Br6KPuSc (P-31c, No. 163); r2SCAN+rVV10 shifted to the HSE06 gap; refractive index perpendicular to the c axis at 589 nm: 1.14; refractive index nc at 589 nm: 1.88
CaCl8Na2Os (P2/m, No. 10); r2SCAN+rVV10 shifted to the HSE06 gap; RI at 589 nm (vibration direction 41° from a): 1.88; refractive index along the b axis at 589 nm: 1.91; n(589 nm) at 42° from c: 2.04
F6HgSiTl2 (C2/m, No. 12); r2SCAN shifted to the HSE06 gap; refractive index n for 589 nm light polarised normal to (001): 1.85; refractive index along the b axis at 589 nm: 1.98; refractive index n along [100] at λ = 589 nm: 2.04
Na2TlHgF8 (P-1); r2SCAN shifted to the HSE06 gap; refractive index for 589 nm light polarised at an angle of 47° to the b-axis: 1.57; n(589 nm) at 37° from c: 1.94; refractive index for 589 nm light polarised at an angle of 44° to the b-axis: 2.05
PbFeBr5 (C2/c); r2SCAN+U+rVV10 shifted to the HSE06 gap; RI at 589 nm (vibration direction 12° from a): 2.23; refractive index along the b axis at 589 nm: 2.29; n(589 nm) at 18° from c: 2.37
CuErS2 (Pnma, No. 62); r2SCAN shifted to the HSE06 gap; refractive index n along [100] at λ = 589 nm: 2.66; refractive index along the b axis at 589 nm: 2.83; refractive index nc at 589 nm: 2.84
C14H14N2O4 (P-1); r2SCAN+rVV10 shifted to the HSE06 gap; RI at 589 nm (vibration direction 53° from a): 1.50; refractive index for 589 nm light polarised at an angle of 37° to the b-axis: 1.90; n(589 nm) at 41° from c: 1.97
C2FeLi2O6 (P21/c, No. 14); r2SCAN+U shifted to the HSE06 gap; n(589 nm) at 33° from c: 1.51; refractive index along the b axis at 589 nm: 1.55; RI at 589 nm (vibration direction 11° from a): 1.61
GdCrIrO6 (P-31c); r2SCAN+U shifted to the HSE06 gap; refractive index perpendicular to the c axis at 589 nm: 2.00; refractive index nc at 589 nm: 1.78
Br2CeSe2 (P-1, No. 2); r2SCAN+rVV10 shifted to the HSE06 gap; index of refraction at 589 nm for light polarized almost perpendicular to the ac-plane: 2.67; n(589 nm) at 56° from c: 2.52; RI at 589 nm (vibration direction 32° from a): 2.68
BeK2Se2 (Ibam, No. 72); r2SCAN+rVV10 shifted to the HSE06 gap; refractive index n along [100] at λ = 589 nm: 2.06; refractive index along the b axis at 589 nm: 2.07; refractive index nc at 589 nm: 2.13
Ac3Mg2VO9 (P-3m1); r2SCAN shifted to the HSE06 gap; refractive index perpendicular to the c axis at 589 nm: 2.33; refractive index nc at 589 nm: 2.37
lead bismuth oxyiodide (Cmcm, No. 63); r2SCAN shifted to the HSE06 gap + SOC; refractive index n along [100] at λ = 589 nm: 2.76; refractive index along the b axis at 589 nm: 2.58; refractive index nc at 589 nm: 2.78
iodosyl trifluoride (P212121, No. 19); r2SCAN+rVV10 shifted to the HSE06 gap; refractive index n along [100] at λ = 589 nm: 1.83; refractive index along the b axis at 589 nm: 1.79; refractive index nc at 589 nm: 1.88
antimony pentafluoride (C2/c, No. 15); r2SCAN+rVV10 shifted to the HSE06 gap; n(589 nm) at 45° from c: 1.47; refractive index along the b axis at 589 nm: 1.49; RI at 589 nm (vibration direction 29° from a): 1.50
C9H7NO4Zn (C2/c, No. 15); r2SCAN+rVV10 shifted to the HSE06 gap; n(589 nm) at 10° from c: 1.64; refractive index along the b axis at 589 nm: 1.91; refractive index at 589 nm nearly normal to the bc plane: 1.95
Cs2MnTe2 (Ibam); r2SCAN+rVV10 shifted to the HSE06 gap; refractive index n along [100] at λ = 589 nm: 2.20; refractive index along the b axis at 589 nm: 2.22; refractive index nc at 589 nm: 2.37
K3RuH7 (Fmm2); r2SCAN shifted to the HSE06 gap; refractive index n along [100] at λ = 589 nm: 1.81; refractive index along the b axis at 589 nm: 1.83; refractive index nc at 589 nm: 1.80
CeCuNTe (P4/nmm, No. 129); r2SCAN shifted to the HSE06 gap; refractive index perpendicular to the c axis at 589 nm: 3.62; refractive index nc at 589 nm: 3.83
O8Pb2Pt3 (C2/m, No. 12); r2SCAN+rVV10 shifted to the HSE06 gap; refractive index along the b axis at 589 nm: 2.72; RI at 589 nm (vibration direction 12° from a): 2.73; n(589 nm) at 32° from c: 2.99
PON (Cc); r2SCAN shifted to the HSE06 gap; RI at 589 nm (vibration direction 11° from a): 1.73; refractive index along the b axis at 589 nm: 1.77; n(589 nm) at 48° from c: 1.86
CaLaCuGaO5 (Cm); r2SCAN shifted to the HSE06 gap; refractive index along the b axis at 589 nm: 1.91; refractive index nc at 589 nm: 2.16; index of refraction for 589 nm light polarized perpendicular to the bc-plane: 2.19
CoGeNa2O4 (Pmn21, No. 31); r2SCAN+U shifted to the HSE06 gap; refractive index n along [100] at λ = 589 nm: 1.74; refractive index along the b axis at 589 nm: 1.71; refractive index nc at 589 nm: 1.72
Ti2TaO6 (P42nm); r2SCAN+U shifted to the HSE06 gap; refractive index perpendicular to the c axis at 589 nm: 2.38; refractive index nc at 589 nm: 3.02
C2H3CuO2 (P21/m, No. 11); r2SCAN+rVV10 shifted to the HSE06 gap; n(589 nm) at 22° from c: 1.79; refractive index along the b axis at 589 nm: 1.81; RI at 589 nm (vibration direction 25° from a): 1.97
ordered ZnSnAs0.5P1.5 (C2, No. 5); r2SCAN shifted to the HSE06 gap; n(589 nm) at 57° from c: 3.76; refractive index along the b axis at 589 nm: 3.82; RI at 589 nm (vibration direction 31° from a): 3.84
K2NbCl4F2 (C2/m); r2SCAN+rVV10 shifted to the HSE06 gap; RI at 589 nm (vibration direction 7° from a): 1.66; refractive index along the b axis at 589 nm: 1.78; index of refraction at 589 nm almost perpendicular to the ab-plane: 1.79
CeNa2Pb3Se6 (C2/m, No. 12); r2SCAN+rVV10 shifted to the HSE06 gap; RI at 589 nm (vibration direction 20° from a): 3.35; refractive index along the b axis at 589 nm: 3.58; n(589 nm) at 39° from c: 4.00
FeNa3Ni2O6 (C2/m, No. 12); r2SCAN+U shifted to the HSE06 gap; n(589 nm) at 7° from c: 2.03; refractive index at 589 nm nearly normal to the bc plane: 2.38; refractive index along the b axis at 589 nm: 2.62
Ag4Mo5O17 (P-1, No. 2); r2SCAN shifted to the HSE06 gap; n(589 nm) at 44° from c: 2.41; n(589 nm) at 47° from c: 2.43; refractive index for 589 nm light polarised at an angle of 27° to the b-axis: 2.54
O14P4Pd3Tl2 (Imma, No. 74); r2SCAN shifted to the HSE06 gap; refractive index n along [100] at λ = 589 nm: 1.91; refractive index along the b axis at 589 nm: 1.89; refractive index nc at 589 nm: 1.86
MgPS4Tl (P21/m, No. 11); r2SCAN shifted to the HSE06 gap; refractive index at 589 nm nearly normal to the bc plane: 2.43; refractive index along the b axis at 589 nm: 2.45; n(589 nm) at 5° from c: 2.55